First-principles data

InGaZnO4 (amorphous), O atom (bonded to 1 In, 1 Ga and 2 Zn; 2.92 Å from the defect) at interstitial H (charge -1; as a hydroxyl; nearest metals Zn at 2.4 Å, Zn at 2.4 Å, Zn at 2.5 Å, In at 2.7 Å and Ga at 2.8 Å) by r²SCAN (remark: such values missed their lab check; a learned potential made the glass; metals trap two of the electrons, and in HSE06 such forms are almost never as stable as charge +1; includes a lasting rearrangement of the glass) → electric quadrupole coupling constant C_Q of the O-17 nucleus 3.96 MHz, η (EFG) 0.71